Computed values

- a-GaZnO (Ga:Zn = 1:2), nearest metal to an H on metal at an O vacancy holding two H (charge +2): HSE06 on r2SCAN geometries (remark: such values missed their lab check; a learned potential made the glass) ⁷¹Ga QCC magnitude (C_Q), avg. of 4 sites where the metal is Ga 17.3 MHz, lowest gallium-71 quadrupolar coupling magnitude C_Q across 4 sites where the atom is gallium 12.4 MHz, maximum absolute ⁷¹Ga quadrupolar coupling constant C_Q among 4 sites where that atom is Ga 20.6 MHz, 1σ dispersion of the absolute quadrupole coupling constant C_Q of gallium-71 over 4 sites occupied by gallium 3.5 MHz
- amorphous In-Ga oxide (In:Ga = 1:5), metal with a share of the trapped electrons at interstitial H (charge -1; with two electrons trapped on metals): LAK on r2SCAN geometries (remark: such values missed their lab check; a learned potential made the glass; some sites may ionize in a larger cell; some sites aren't minima in HSE06; most sites include a lasting rearrangement of the glass; most sites are probably less stable than at charge +1) ⁷¹Ga QCC magnitude (C_Q), avg. of 35 sites where the metal is Ga 25.0 MHz, lowest gallium-71 quadrupolar coupling magnitude C_Q across 35 sites where the atom is gallium 13.2 MHz, maximum absolute ⁷¹Ga quadrupolar coupling constant C_Q among 35 sites where that atom is Ga 40.2 MHz, 1σ dispersion of the absolute quadrupole coupling constant C_Q of gallium-71 over 35 sites occupied by gallium 6.5 MHz, mean ⁷¹Ga NQCC magnitude C_Q, averaged over the 32 sites bonded to 3 O 25.1 MHz, mean ⁷¹Ga NQCC magnitude C_Q, averaged over the 3 sites bonded to 4 O 24.1 MHz
- amorphous In-Ga-Zn oxide (In:Ga:Zn = 10:1:1), metal with a share of the trapped electrons at an O vacancy holding one H (charge -1; with two electrons trapped on metals): r2SCAN meta-GGA (remark: such values missed their lab check; a learned potential made the glass; most sites may ionize in a larger cell; some sites aren't minima in HSE06; some sites include a lasting rearrangement of the glass; most sites are probably less stable than at charge +1) ⁷¹Ga QCC magnitude (C_Q), avg. of 7 sites where the metal is Ga 20.8 MHz, lowest gallium-71 quadrupolar coupling magnitude C_Q across 7 sites where the atom is gallium 12.9 MHz, maximum absolute ⁷¹Ga quadrupolar coupling constant C_Q among 7 sites where that atom is Ga 52.4 MHz, 1σ dispersion of the absolute quadrupole coupling constant C_Q of gallium-71 over 7 sites occupied by gallium 14.1 MHz
- amorphous mixed oxide of indium, gallium and zinc in the atomic proportions 3:2:1, metal with a share of the trapped electrons at an O vacancy holding one H (charge -1; with two electrons trapped on metals): HSE06 on r2SCAN geometries (remark: such values missed their lab check; a learned potential made the glass; most sites may ionize in a larger cell; some sites include a lasting rearrangement of the glass; most sites are probably less stable than at charge +1) ⁷¹Ga QCC magnitude (C_Q), avg. of 18 sites where the metal is Ga 24.1 MHz, lowest gallium-71 quadrupolar coupling magnitude C_Q across 18 sites where the atom is gallium 6.2 MHz, maximum absolute ⁷¹Ga quadrupolar coupling constant C_Q among 18 sites where that atom is Ga 49.0 MHz, 1σ dispersion of the absolute quadrupole coupling constant C_Q of gallium-71 over 18 sites occupied by gallium 11.8 MHz, mean ⁷¹Ga NQCC magnitude C_Q, averaged over the 13 sites bonded to 3 O 25.2 MHz, mean ⁷¹Ga NQCC magnitude C_Q, averaged over the 3 sites bonded to 4 O 11.6 MHz
- amorphous In-Ga-Zn oxide (In:Ga:Zn = 1:3:2), metal with a share of the trapped electrons at an O vacancy holding one H (charge -1; with two electrons trapped on metals): LAK on r2SCAN geometries (remark: such values missed their lab check; a learned potential made the glass; some sites may ionize in a larger cell; some sites aren't minima in HSE06; some sites include a lasting rearrangement of the glass; most sites are probably less stable than at charge +1) ⁷¹Ga QCC magnitude (C_Q), avg. of 22 sites where the metal is Ga 24.0 MHz, lowest gallium-71 quadrupolar coupling magnitude C_Q across 22 sites where the atom is gallium 13.6 MHz, maximum absolute ⁷¹Ga quadrupolar coupling constant C_Q among 22 sites where that atom is Ga 44.7 MHz, 1σ dispersion of the absolute quadrupole coupling constant C_Q of gallium-71 over 22 sites occupied by gallium 7.3 MHz
- amorphous mixed oxide of indium, gallium and zinc in the atomic proportions 3:1:1, nearest metal to an H on metal at an O vacancy holding one H (charge +1): r2SCAN meta-GGA (remark: such values missed their lab check; a learned potential made the glass; some sites include a lasting rearrangement of the glass) ⁷¹Ga QCC magnitude (C_Q), avg. of 8 sites where the metal is Ga 17.1 MHz, lowest gallium-71 quadrupolar coupling magnitude C_Q across 8 sites where the atom is gallium 6.7 MHz, maximum absolute ⁷¹Ga quadrupolar coupling constant C_Q among 8 sites where that atom is Ga 32.1 MHz, 1σ dispersion of the absolute quadrupole coupling constant C_Q of gallium-71 over 8 sites occupied by gallium 8.1 MHz, mean absolute quadrupolar coupling constant C_Q (e²qQ/h) of ⁷¹Ga over the 3 sites with 3 O and 1 H neighbours 17.0 MHz, mean absolute quadrupolar coupling constant C_Q (e²qQ/h) of ⁷¹Ga over the 5 sites with 4 O and 1 H neighbours 17.2 MHz